{"compound": "ZrTi7N8", "space_group": "Cmmm", "system": "neutral N vacancy (site 2 of 3), 32-atom cell, from the pure elements", "method": "PBEsol", "defect formation energy [eV]": 2.87}
{"compound": "ZnNbTi₂", "space_group": "I4/mmm", "system": "Ti_Zn[0] center, 36-atom cell, from the pure elements", "method": "r2SCAN", "defect formation energy [eV]": 0.92}
{"compound": "Pd2Se3", "space_group": "R-3c", "system": "neutral Pd vacancy, 30-atom cell, Se-rich", "method": "rev-vdW-DF2", "remark": "doubtful: it includes the strain energy of another functional's geometry", "defect formation energy [eV]": -0.01}
{"compound": "Ti₉HfGe₆", "space_group": "P312", "system": "Va_Ti[0] center (site 4 of 4), 32-atom cell, from the pure elements", "method": "HSE06", "remark": "doubtful: it includes the strain energy of another functional's geometry", "defect formation energy [eV]": 2.56}
{"compound": "CaNi3O4", "space_group": "Pm-3n", "system": "neutral Ni vacancy, 32-atom cell, from the pure elements", "method": "optB88-vdW", "remark": "doubtful: it includes the strain energy of another functional's geometry", "defect formation energy [eV]": 2.02}
{"compound": "Ga₃InSc₄N₈", "space_group": "P3m1", "system": "Va_Sc[0] center (site 4 of 4), 48-atom cell, from the pure elements", "method": "SevenNet-0 (machine-learned potential)", "defect formation energy [eV]": 8.49}
{"compound": "Ga₇InP₇As", "space_group": "Cm", "system": "Asᵢ[0] center, 32-atom cell, from the pure elements", "method": "r2SCAN", "defect formation energy [eV]": 4.13}
{"compound": "Cd₆S₅Se", "space_group": "P2/m", "system": "Hᵢ[0] center, 48-atom cell, from the pure elements", "method": "r2SCAN", "defect formation energy [eV]": 0.84}
{"compound": "SnGaAg₂Sr", "space_group": "Imm2", "system": "Ag_Ga[0] center, 25-atom cell, from the pure elements", "method": "SevenNet-0 (machine-learned potential)", "defect formation energy [eV]": 0.62}
{"compound": "CdMg₂O₃", "space_group": "Cc", "system": "Va_Mg[0] center (site 2 of 2), 36-atom cell, from the pure elements", "method": "PBEsol", "defect formation energy [eV]": 8.66}
{"compound": "TaHf₂SSe₅", "space_group": "P3m1", "system": "S_Se[0] center (site 5 of 5), 36-atom cell, from the pure elements", "method": "SevenNet-0 (machine-learned potential)", "remark": "doubtful: it includes the strain energy of another functional's geometry", "defect formation energy [eV]": -0.41}
{"compound": "Ga₃Pd₄Ca₂Sb", "space_group": "P-4m2", "system": "Va_Ca[0] center, 30-atom cell, from the pure elements", "method": "r2SCAN+SOC", "remark": "doubtful: it includes the strain energy of another functional's geometry", "defect formation energy [eV]": 3.28}
{"compound": "In₃AuPd₄", "space_group": "P4/mmm", "system": "Va_In[0] center (site 3 of 3), 32-atom cell, from the pure elements", "method": "PET-MAD-S 1.6 (machine-learned potential)", "defect formation energy [eV]": 1.25}
{"compound": "VMo₂WSe₈", "space_group": "Pmm2", "system": "W_Se[0] center (next to 2 Mo and 1 V), 24-atom cell, from the pure elements", "method": "optB88-vdW", "defect formation energy [eV]": 3.85}
{"compound": "Au3Ag2In", "space_group": "Pmmn", "system": "neutral Au-on-Ag antisite, 24-atom cell, from the pure elements", "method": "r2SCAN", "defect formation energy [eV]": -0.06}
{"compound": "Pd₂MoGe₃", "space_group": "Pmc2₁", "system": "Mo_Pd[0] center (5-fold site), 24-atom cell, from the pure elements", "method": "PBEsol", "defect formation energy [eV]": 2.18}
{"compound": "PtNi5GeSi5", "space_group": "Pm", "system": "neutral B interstitial, 24-atom cell, from the pure elements", "method": "r2SCAN", "defect formation energy [eV]": 2.42}
{"compound": "TiZr₂Mg", "space_group": "P4/mmm", "system": "Tiᵢ[0] center, 36-atom cell, from the pure elements", "method": "r2SCAN", "defect formation energy [eV]": 2.07}
{"compound": "LaCuO3", "space_group": "Imma", "system": "neutral O interstitial, 40-atom cell, from the pure elements", "method": "MACE-MPA-0 (machine-learned potential)", "defect formation energy [eV]": 3.04}
{"compound": "GaTi₅Si₂", "space_group": "I4/mcm", "system": "Va_Ti[0] center (11-fold site), 32-atom cell, from the pure elements", "method": "r2SCAN+D3(BJ)-ATM", "remark": "doubtful: it includes the strain energy of another functional's geometry", "defect formation energy [eV]": 3.05}
{"compound": "InVO4", "space_group": "Pnc2", "system": "neutral V vacancy, 24-atom cell, from the pure elements", "method": "HSE06", "remark": "doubtful: it includes the strain energy of another functional's geometry", "defect formation energy [eV]": 16.07}
{"compound": "Al₂Cu₂PtIrTi₂", "space_group": "P-4m2", "system": "Va_Pt[0] center, 32-atom cell, from the pure elements", "method": "r2SCAN", "defect formation energy [eV]": 3.53}
{"compound": "ScHfCo2", "space_group": "P4/mmm", "system": "neutral Hf-on-Co antisite, 32-atom cell, from the pure elements", "method": "r2SCAN", "defect formation energy [eV]": 3.06}
{"compound": "Cd₆S₂SeTe₃", "space_group": "Cm", "system": "Se_S[0] center (site 2 of 2), 36-atom cell, from the pure elements", "method": "LDA", "remark": "doubtful: it includes the strain energy of another functional's geometry", "defect formation energy [eV]": 0.15}
{"compound": "AlCuMg₁₄", "space_group": "P-6m2", "system": "Cuᵢ[0] center, 48-atom cell, from the pure elements", "method": "PET-OMat-S (machine-learned potential)", "defect formation energy [eV]": 0.23}
{"compound": "Li2SiO3", "space_group": "Cmc21", "system": "neutral Si vacancy, 36-atom cell, from the pure elements", "method": "LDA", "remark": "doubtful: it includes the strain energy of another functional's geometry", "defect formation energy [eV]": 11.97}
{"compound": "Ga₆Ni₅", "space_group": "C2/m", "system": "Va_Ni[0] center (site 2 of 3), 33-atom cell, Ni-rich", "method": "PBEsol", "remark": "doubtful: it relaxed to a cell whose proportions differ from the given one's by over 8%", "defect formation energy [eV]": 0.71}
{"compound": "PdMoTiHf", "space_group": "P4mm", "system": "Hf_Pd[0] center, 32-atom cell, from the pure elements", "method": "r2SCAN", "defect formation energy [eV]": 2.24}
{"compound": "AgCu2AsS4", "space_group": "I-42m", "system": "neutral H interstitial, 40-atom cell, from the pure elements", "method": "LDA", "remark": "doubtful: it includes the strain energy of another functional's geometry", "defect formation energy [eV]": 0.47}
{"compound": "GaZn₂Pd₄Mg", "space_group": "P4/mmm", "system": "Va_Ga[0] center, 32-atom cell, from the pure elements", "method": "PBEsol", "defect formation energy [eV]": 1.77}
{"compound": "Sc₅AsSe₄", "space_group": "Immm", "system": "As_Se[0] center (site 1 of 2), 30-atom cell, from the pure elements", "method": "HSE06", "remark": "doubtful: it includes the strain energy of another functional's geometry", "defect formation energy [eV]": 0.04}
{"compound": "GaIn₅P₃As₃", "space_group": "Pmm2", "system": "Va_In[0] center (site 4 of 5), 24-atom cell, from the pure elements", "method": "r2SCAN+D3(BJ)-ATM+SOC", "remark": "doubtful: it includes the strain energy of another functional's geometry", "defect formation energy [eV]": 4.03}